| formula | space group | case | functional | remark | result |
|---|---|---|---|---|---|
| In2GeSTe2 | I4mm, tetragonal | (110)-oriented surface, film thickness 5.9 Å | r²SCAN | - | electron work function 4.07 eV |
| LuPtAl | Pnma, orthorhombic | neutral carbon in an interstitial position (C_i), calculated in a cell of 24 atoms | r²SCAN | - | electronic DOS in a window of about ±0.4 eV centered on the Fermi energy 0.422 states/eV per atom |
| TiPdGe | F-43m | neutral Ge-on-Ti antisite, 24-atom cell, from the pure elements | HSE | doubtful: it includes the strain energy of another functional's geometry | ΔE_f 2.50 eV |
| La12Y3Sc | P4/mmm | neutral Y-on-La antisite (site 5 of 5), 32-atom cell | LDA | - | electronic DOS in a window of about ±0.4 eV centered on the Fermi energy 1.462 states/eV per atom |
| MgBe2P2 | P-3m1, trigonal | (11-20)-oriented surface, film thickness 10.9 Å | HSEsol | doubtful: it includes the strain energy of another functional's geometry | surface energy per unit area 1.02 J/m^2 |
| Pd4Ni2Pt3 | Fmm2, orthorhombic | - | EAM (force field) | - | B_0 237 GPa |
| YIr3 | C2/m, monoclinic | (100)-oriented surface, film thickness 4.3 Å | vdW-DF-cx | doubtful: it includes the strain energy of another functional's geometry | surface energy per unit area 2.73 J/m^2 |
| BaCuAs | I41md, tetragonal | (100)-oriented surface, film thickness 4.4 Å | rev-vdW-DF2 | - | electron affinity 1.89 eV |
| Mg3Cd2ZnTe6 | P-4m2, tetragonal | bismuth at the tellurium position (Bi_Te) (site 2 of 3), 1 out of 24 | GGA-PBEsol | doubtful | theoretical maximum bandgap in the neighbourhood of the Fermi energy 0.833 eV |
| BaSrIrGa | R3m, rhombohedral | - | GGA-PBEsol | - | lowest optical-branch frequency at the BZ center (negative for an imaginary mode) 56.83 cm-1 |
| Ag7Cu2 | R-3, rhombohedral | neutral vacant silver site (Va_Ag) (next to 6 Ag and 6 Cu), 36-site supercell, μ_Cu at the Cu-rich limit | GGA-PBEsol | - | ΔE_f 1.18 eV |
| Fe5CoPt4 | Pmmm, orthorhombic | (110)-oriented surface, film thickness 8.6 Å | GGA-PBEsol | - | electronic DOS in a window of about ±0.2 eV centered on the Fermi energy 0.958 states/eV per atom; spin polarisation near the Fermi level -55.64 %; largest atomic spin magnetic moment 3.089 Bohr magnetons |